Neutral antisite Ge on the Te sublattice (site 1 of 5) in Ge8S3Te5 (No. 6) (vs. pure elements, 32 atoms/cell) was studied in HSE06 (remark: doubtful: it includes the strain energy of another functional's geometry), where its formation energy equals 1.3 eV.

Neutral antisite Cu on the Al sublattice (site 3 of 3) in CuAl5 (No. 164) (Cu-rich limit, 24-atom supercell) was studied in MACE-MPA-0 (machine-learned potential), where its formation energy equals -0.1 eV.

A neutral Ca monovacancy in Ba2CaAu (No. 123) (vs. pure elements, 32 atoms/cell) was studied in HSE06 (remark: doubtful: it includes the strain energy of another functional's geometry), where its formation energy equals 0.8 eV.

A neutral Sb-on-Cu antisite in Cs5CuSb2 (R-3m) (32-atom cell, from the pure elements) was studied in HSE06, where its formation energy equals -0.1 eV.